Simulation summary

Rb₂UOCl₅ (I4mm, No. 107); r2SCAN+U; electrons per atom (filled shells, Rb 4p) 6.0; band centre from the valence band top (filled shells, Rb 4p) -9.77 eV; electrons per atom (filled shells, U 6d) 1.8; band centre from the valence band top (filled shells, U 6d) -3.16 eV; electrons per atom (filled shells, U 5f) 2.7; band centre from the valence band top (filled shells, U 5f) -1.25 eV
LiIBr₅ (P1̄, No. 2); r2SCAN+rVV10; electrons per atom (filled shells, I 5p) 4.3; band centre from the valence band top (filled shells, I 5p) -3.59 eV; electrons per atom (filled shells, Br 4p) 5.3; band centre from the valence band top (filled shells, Br 4p) -1.77 eV
zinc-blende cobalt(II) oxide; r2SCAN+U; electrons per atom (filled shells, Co 3d) 7.2; band centre from the valence band top (filled shells, Co 3d) -2.77 eV; electrons per atom (filled shells, O 2p) 5.3; band centre from the valence band top (filled shells, O 2p) -3.80 eV
YbCu₄Ag intermetallic (F4̄3m, No. 216); DFT (r2SCAN); electrons per atom (filled shells, Ag 4d) 9.8; band centre from the Fermi level (filled shells, Ag 4d) -5.13 eV
zirconium iron germanide Zr₃Fe₂Ge₄ (C2/m, No. 12); DFT (r2SCAN); electrons per atom (filled shells, Zr 4d) 3.2; band centre from the Fermi level (filled shells, Zr 4d) -2.53 eV; electrons per atom (filled shells, Fe 3d) 6.9; band centre from the Fermi level (filled shells, Fe 3d) -2.42 eV; electrons per atom (filled shells, Ge 4s) 1.3; band centre from the Fermi level (filled shells, Ge 4s) -9.59 eV
strontium gold germanide Sr₃Au₃Ge₂ (Cmcm, No. 63); DFT (r2SCAN); electrons per atom (filled shells, Au 5d) 9.7; band centre from the Fermi level (filled shells, Au 5d) -4.74 eV; electrons per atom (filled shells, Ge 4s) 1.7; band centre from the Fermi level (filled shells, Ge 4s) -8.29 eV; electrons per atom (filled shells, Ge 4p) 3.7; band centre from the Fermi level (filled shells, Ge 4p) -2.24 eV
Hg3ZrO2F6 (P-3m1); r2SCAN+rVV10; electrons per atom (filled shells, F 2p) 5.6; band centre from the valence band top (filled shells, F 2p) -3.02 eV
WOF4 (I4); r2SCAN+rVV10; electrons per atom (filled shells, W 5d) 2.8; band centre from the valence band top (filled shells, W 5d) -3.74 eV; electrons per atom (filled shells, O 2p) 4.7; band centre from the valence band top (filled shells, O 2p) -1.52 eV; electrons per atom (filled shells, F 2p) 5.4; band centre from the valence band top (filled shells, F 2p) -2.05 eV
strontium platinum gallium phosphide Sr₂Pt₄Ga₃P (P4̄m2, No. 115); DFT (r2SCAN); electrons per atom (filled shells, Pt 5d) 9.1; band centre from the Fermi level (filled shells, Pt 5d) -3.67 eV; electrons per atom (filled shells, Ga 4s) 1.4; band centre from the Fermi level (filled shells, Ga 4s) -6.83 eV; electrons per atom (filled shells, Ga 4p) 2.3; band centre from the Fermi level (filled shells, Ga 4p) -3.45 eV
Sr3Ni2Si3 (Cmcm); DFT (r2SCAN); electrons per atom (filled shells, Ni 3d) 9.0; band centre from the Fermi level (filled shells, Ni 3d) -2.04 eV; electrons per atom (filled shells, Si 3p) 3.5; band centre from the Fermi level (filled shells, Si 3p) -2.49 eV
La₃Ag₂Ga₇ intermetallic (R3̄m, No. 166); DFT (r2SCAN); electrons per atom (filled shells, La 5d) 2.3; band centre from the Fermi level (filled shells, La 5d) -2.21 eV; electrons per atom (filled shells, La 4f) 0.2; band centre from the Fermi level (filled shells, La 4f) -1.55 eV; electrons per atom (filled shells, Ag 4d) 9.7; band centre from the Fermi level (filled shells, Ag 4d) -5.48 eV
Sn5GeCl12 (C2/m); r2SCAN+rVV10; electrons per atom (filled shells, Cl 3p) 5.4; band centre from the valence band top (filled shells, Cl 3p) -2.64 eV
C₁₇H₁₅N₅O₂ (P1, No. 1); r2SCAN+rVV10; electrons per atom (filled shells, N 2p) 3.6; band centre from the valence band top (filled shells, N 2p) -5.08 eV
BaSrBiMgO₆ (F4̄3m, No. 216); DFT (r2SCAN); electrons per atom (filled shells, Ba 5p) 5.9; band centre from the Fermi level (filled shells, Ba 5p) -10.14 eV; electrons per atom (filled shells, Bi 6s) 0.9; band centre from the Fermi level (filled shells, Bi 6s) -8.36 eV; electrons per atom (filled shells, Bi 6p) 1.1; band centre from the Fermi level (filled shells, Bi 6p) -3.81 eV
La3Si2O (C2/c); DFT (r2SCAN); electrons per atom (filled shells, O 2p) 4.6; band centre from the Fermi level (filled shells, O 2p) -5.14 eV
LaMg14Ni (Amm2); DFT (r2SCAN); electrons per atom (filled shells, La 5d) 3.5; band centre from the Fermi level (filled shells, La 5d) -1.53 eV; electrons per atom (filled shells, La 4f) 0.1; band centre from the Fermi level (filled shells, La 4f) -1.15 eV; electrons per atom (filled shells, Ni 3d) 9.1; band centre from the Fermi level (filled shells, Ni 3d) -1.46 eV
SrPdO3 (P63mc); DFT (r2SCAN); electrons per atom (filled shells, Pd 4d) 7.9; band centre from the valence band top (filled shells, Pd 4d) -3.99 eV; electrons per atom (filled shells, O 2p) 5.0; band centre from the valence band top (filled shells, O 2p) -2.78 eV
AuSbSe (Cm, No. 8); r2SCAN+rVV10; electrons per atom (filled shells, Se 4p) 4.5; band centre from the Fermi level (filled shells, Se 4p) -3.80 eV
C₁₄H₁₅AlBCl₄NO₂ (P1̄, No. 2); r2SCAN+rVV10; electrons per atom (filled shells, B 2p) 1.3; band centre from the valence band top (filled shells, B 2p) -5.50 eV; electrons per atom (filled shells, C 2p) 2.8; band centre from the valence band top (filled shells, C 2p) -4.92 eV; electrons per atom (filled shells, O 2p) 4.6; band centre from the valence band top (filled shells, O 2p) -5.31 eV
Fe₄Al₁₁ intermetallic (P1̄, No. 2); DFT (r2SCAN); electrons per atom (filled shells, Fe 3d) 7.2; band centre from the Fermi level (filled shells, Fe 3d) -1.91 eV; electrons per atom (filled shells, Al 3p) 2.2; band centre from the Fermi level (filled shells, Al 3p) -4.40 eV
Ti6MnGe2 (P-62m); DFT (r2SCAN); electrons per atom (filled shells, Ge 4p) 3.3; band centre from the Fermi level (filled shells, Ge 4p) -2.90 eV
scandium rhodium germanide ScRh₃Ge₂ (P6₃/mmc, No. 194); DFT (r2SCAN); electrons per atom (filled shells, Ge 4p) 2.8; band centre from the Fermi level (filled shells, Ge 4p) -4.03 eV
SrCu₂GaAl intermetallic (Imm2, No. 44); DFT (r2SCAN); electrons per atom (filled shells, Al 3p) 2.6; band centre from the Fermi level (filled shells, Al 3p) -2.72 eV
K2BaUF8 (I-4m2); r2SCAN+U; electrons per atom (filled shells, U 5f) 2.6; band centre from the valence band top (filled shells, U 5f) -1.02 eV; electrons per atom (filled shells, F 2p) 5.6; band centre from the valence band top (filled shells, F 2p) -4.22 eV
HfTaW₁₄ intermetallic (Cmmm, No. 65); DFT (r2SCAN); electrons per atom (filled shells, Hf 5d) 3.2; band centre from the Fermi level (filled shells, Hf 5d) -2.41 eV; electrons per atom (filled shells, Ta 5d) 4.0; band centre from the Fermi level (filled shells, Ta 5d) -2.52 eV; electrons per atom (filled shells, W 5d) 4.9; band centre from the Fermi level (filled shells, W 5d) -2.87 eV
Eu₂Au₂Sn₅ intermetallic (P2₁/m, No. 11); DFT (r2SCAN); electrons per atom (filled shells, Sn 5s) 1.5; band centre from the Fermi level (filled shells, Sn 5s) -7.17 eV; electrons per atom (filled shells, Sn 5p) 2.6; band centre from the Fermi level (filled shells, Sn 5p) -3.01 eV
AgNb₄P₂S₂₀ (C2/c, No. 15); r2SCAN+rVV10; electrons per atom (filled shells, Ag 4d) 9.8; band centre from the Fermi level (filled shells, Ag 4d) -3.48 eV; electrons per atom (filled shells, Nb 4d) 4.0; electrons per atom (filled shells, P 3p) 2.8; electrons per atom (filled shells, S 3p) 4.3; band centre from the Fermi level (filled shells, S 3p) -3.76 eV
Ir₄GeSi₃ (Pm, No. 6); DFT (r2SCAN); electrons per atom (filled shells, Ir 5d) 8.1; band centre from the Fermi level (filled shells, Ir 5d) -3.27 eV; electrons per atom (filled shells, Ge 4s) 1.4; band centre from the Fermi level (filled shells, Ge 4s) -9.54 eV; electrons per atom (filled shells, Ge 4p) 2.7; band centre from the Fermi level (filled shells, Ge 4p) -4.48 eV
Cu2O(SO4) (C2/m); DFT (r2SCAN); electrons per atom (filled shells, Cu 3d) 9.2; band centre from the valence band top (filled shells, Cu 3d) -2.08 eV; electrons per atom (filled shells, S 3p) 1.2; band centre from the valence band top (filled shells, S 3p) -7.55 eV; electrons per atom (filled shells, O 2p) 5.0; band centre from the valence band top (filled shells, O 2p) -4.24 eV
calcium platinum phosphide Ca₃PtP₂ (Pnma, No. 62); DFT (r2SCAN); electrons per atom (filled shells, Pt 5d) 9.3; band centre from the valence band top (filled shells, Pt 5d) -3.62 eV; electrons per atom (filled shells, P 3p) 4.6; band centre from the valence band top (filled shells, P 3p) -2.91 eV
TlU2Se6 (Immm); r2SCAN+rVV10; electrons per atom (filled shells, Se 4p) 4.2; band centre from the Fermi level (filled shells, Se 4p) -2.81 eV
La₂Pd₅Ag intermetallic (I4/mmm, No. 139); DFT (r2SCAN); electrons per atom (filled shells, Ag 4d) 9.7; band centre from the Fermi level (filled shells, Ag 4d) -5.53 eV